formula & symmetry & case & theory & result \\
\hline
MoRu$_{3}$ & No. 187 & (10-10) surface, top layer MoRu, then 2 Ru and, on the other side, top layer 2 Ru, then MoRu & r²SCAN & mean surface energy 2.81 J/m²; mean tensile surface stress averaged over directions 4.0 N/m \\
Ca2NiRhSn4 & Amm2 & (100) surface, ending in half a plane of Sn over CaNi and, on the other side, ending in half a plane of Sn over Sn and CaRh & r²SCAN & mean surface energy 0.93 J/m²; mean tensile surface stress averaged over directions 1.1 N/m \\
FeTa$_{3}$S$_{6}$ & No. 182 & (10-11) surface, top layer Ta, then S, S, Ta, S, S, Ta, S, S, Ta, S and Fe and, on the other side, top layer S, then S, Ta, S and Fe & r²SCAN & mean surface energy 1.32 J/m²; mean tensile surface stress averaged over directions 0.6 N/m \\
hexagonal Pd$_{2}$Ge & - & (11-21) surface, top layer Ge, then Pd and, on the other side, top layer 2 Ge, then 2 Pd & r²SCAN & mean surface energy 1.27 J/m²; mean tensile surface stress averaged over directions 1.8 N/m \\
HfCr$_{2}$ & No. 227 & (100) surface, top layer 2 Cr, then Hf and, on the other side, top layer Hf, then 2 Cr & r²SCAN & mean surface energy 2.37 J/m²; mean tensile surface stress averaged over directions -0.4 N/m \\
Ba$_{4}$AgZn$_{3}$ & No. 25 & (100) surface, top layer Ba$_{2}$Zn$_{2}$, then Ba$_{2}$AgZn and, on the other side, top layer Ba$_{2}$AgZn, then Ba$_{2}$Zn$_{2}$ & r²SCAN & mean surface energy 0.53 J/m²; mean tensile surface stress averaged over directions 0.1 N/m \\
ScIr3Si7 & R-3c & (11-23) surface, ending in Sc over Si and, on the other side, ending in Si over Si and 2 Si & r²SCAN & mean surface energy 1.55 J/m²; mean tensile surface stress averaged over directions 2.4 N/m \\
Cr$_{3}$Ga & No. 223 & (110) surface, top layer a half layer of Ga, then 2 Cr & r²SCAN & mean surface energy 1.89 J/m²; mean tensile surface stress averaged over directions 0.8 N/m \\
UCu$_{2}$Ge$_{2}$ & No. 139 & (101) surface, top layer Cu, then Ge and, on the other side, top layer U, then Cu & r²SCAN & mean surface energy 1.55 J/m²; mean tensile surface stress averaged over directions 0.6 N/m \\
ordered Hg$_{0.5}$Cd$_{0.5}$Se$_{0.5}$S$_{0.5}$ & No. 160 & (01-18) surface, top layer CdS (out of HgCdSeS), then HgCdSeS and, on the other side, top layer HgSe (out of HgCdSeS), then HgCdSeS & r2SCAN+rVV10 & mean surface energy 0.47 J/m²; mean tensile surface stress averaged over directions 0.2 N/m \\
ordered CdTe$_{0.5}$Se$_{0.5}$ & No. 156 & (10-12) surface, top layer a half layer of Se, then Cd & r2SCAN+rVV10 & mean surface energy 0.58 J/m²; filled surface states above valence top 0.51 eV; mean tensile surface stress averaged over directions 0.2 N/m \\
ordered Sn$_{0.125}$Ge$_{0.875}$ & No. 215 & (110) surface, top layer 4 Ge, then SnGe$_{3}$ and, on the other side, top layer SnGe$_{3}$, then 4 Ge & r²SCAN & mean surface energy 1.05 J/m²; mean tensile surface stress averaged over directions 0.4 N/m \\